When H at a vacancy trap on the Ti sublattice of titanium monoaluminide (TiAl) (P4/mmm, no. 123) (H next to 3 Ti and 2 Al, including the vacancy's formation, H taken from H2 gas, removed Ti referred to the pure element) is calculated with RPBE on rescaled r2SCAN geometries (remark: not checked against measurements; run without spin, though r2SCAN would give the crystal moments), the solution energy E_sol excluding zero-point energy is 1.68 eV and the heat of solution with the ZPE correction calculated in r2SCAN is 1.71 eV.
When CH adsorbed on the Si-precovered (13.7 nm⁻²), Co/Si-terminated (100) surface of CoSi (1.17 nm² cell) is calculated with rev-vdW-DF2, the minimum bond length from adsorbed-species carbon to surface silicon is 1.90 Å and the d_C–H of the adsorbed species is 1.10 Å.
When the gas-phase dissociation NHiPr⁺ (rearranged) → iPr + NH⁺ (parent molecule: isopropylaminyl radical) is calculated with ωB97M-V//ωB97X-D3(BJ) (remark: not checked against measurements; a ground state's spin is unsure), the dissociation energy (T = 0 K) is 11.99 eV.
When an unsupported 8-cation-layer (011) slab cleaved from ferroelectric o-ZrO2 (Pca21) (polar axis c, at +3% biaxial strain, bare, faces named by its polarization as cut) is calculated with r2SCAN+rVV10 (remark: not checked against measurements; the film left that phase as it relaxed, and what it became depends on the search), the half the slab's total excess 2D stress along the 5.43 Å lattice vector (tensile positive) is -4.99 N/m, the excess in-plane normal force per unit width per face perpendicular to the 5.43 Å cell edge (positive in tension) is 6.99 N/m and the magnitude of the shear component of the excess stress per face along the 5.43 Å axis is 0.02 N/m.